Computed values

DFT (r2SCAN) predicts that a neutral hafnium vacancy defect (Vac_Hf) (site 1 of 2) in trigonal Ta2Hf2SSe7 in P3m1 (36-atom simulation cell, with respect to the elemental phases) (remark: doubtful: it includes the strain energy of another functional's geometry) has a formation enthalpy of 7.21 eV.
DFT (r2SCAN) predicts that tetragonal Al2Pd4La in I4/mmm has a V/N of 17.3 Å3/atom.